First-principles data

B-Ta2O5 [C2/c], Fe on Ta's site, with the pure elements as reservoirs by DFT-HSE06 (remark: a hybrid suits this metal reservoir poorly; not checked against measurements) => defect formation energy with EF halfway between the VBM and CBM 6.13 eV, defect charge state q (EF at midgap) -2 e, formation energy (charge +1, Fermi level at VBM) 7.97 eV, formation energy (charge -1, Fermi level at VBM) 9.74 eV, formation energy (charge -2, Fermi level at VBM) 10.88 eV, formation energy (charge -3, Fermi level at VBM) 14.66 eV
cubic platinum [Fm-3m], Si on Pt's site at the intrinsic stacking fault on (111) by DFT-r2SCAN (remark: this method missed its lab check; a lower structure may be missing) => change in fault energy per 1% of sites, estimated for a dilute random solid solution -8.5 mJ/m²